DFT results

Q: What does r²SCANh give for GaN4PZn2 [Pc]?
A: The calculated minimum vertical gap between the valence and conduction bands is 4.14 eV, the density is 5.64 g/cm3 and the formation energy ΔE_cp relative to the most competing phases is -35 meV/atom.

Q: What does r²SCAN give for LuNbO4 (lutetium niobate) [I41/amd]?
A: The calculated minimum vertical gap between the valence and conduction bands is 4.50 eV.

Task: estimate the HSE result for the nickel manganese sulfide NiMnS2 [Pmc21].
Answer: calculated minimum vertical gap between the valence and conduction bands 1.06 eV

Task: estimate the r²SCAN result for the lead zinc fluoride PbZnF6 [R-3].
Answer: calculated minimum vertical gap between the valence and conduction bands 2.55 eV

Q: What does HSEsol give for AgCuIn2Te4 [I-4]?
A: The calculated minimum vertical gap between the valence and conduction bands is 0.99 eV, the density is 6.09 g/cm3 and the formation energy ΔE_cp relative to the most competing phases is 3 meV/atom.

Q: What does r²SCAN+rVV10 give for Pb2ZnWO6 [I4mm]?
A: The calculated minimum vertical gap between the valence and conduction bands is 3.35 eV.

Q: What does r²SCAN give for ZnCrF6 [R-3]?
A: The calculated minimum vertical gap between the valence and conduction bands is 0.73 eV.

Task: estimate the r²SCAN result for the sodium copper aluminum fluoride NaCuAlF6 [P4mm].
Answer: calculated minimum vertical gap between the valence and conduction bands 1.24 eV

Task: estimate the HSE result for CsF2LuO [P63/mmc] (spin polarization neglected).
Answer: calculated minimum vertical gap between the valence and conduction bands 5.69 eV and density 5.97 g/cm3

Task: estimate the HSE result for the lutetium copper gold chloride LuCuAu2Cl6 [P-1].
Answer: calculated minimum vertical gap between the valence and conduction bands 3.62 eV

Q: What does HSE give for Br3NbSe [P2/c]?
A: The calculated minimum vertical gap between the valence and conduction bands is 1.82 eV.

Q: What does HSE give for Ca2O6SiTi [P21/c]?
A: The calculated minimum vertical gap between the valence and conduction bands is 4.47 eV, the density is 4.16 g/cm3 and the formation energy ΔE_cp relative to the most competing phases is 87 meV/atom.

Q: What does HSE give for As2Os3P4 [Pnnm]?
A: The calculated minimum vertical gap between the valence and conduction bands is 1.72 eV and the calculated E_gap with SO coupling is 1.27 eV.

Q: What does HSE give for MgSnO2(OH)2 [P21]?
A: The calculated minimum vertical gap between the valence and conduction bands is 4.45 eV.

Q: What does PBE0 give for BLu3O6 [P-62m]?
A: The calculated minimum vertical gap between the valence and conduction bands is 5.76 eV, the density is 8.47 g/cm3 and the formation energy ΔE_cp relative to the most competing phases is 60 meV/atom.

Task: estimate the HSE result for ordered Cs0.5Na0.5LaO2 [P-1].
Answer: calculated minimum vertical gap between the valence and conduction bands 4.76 eV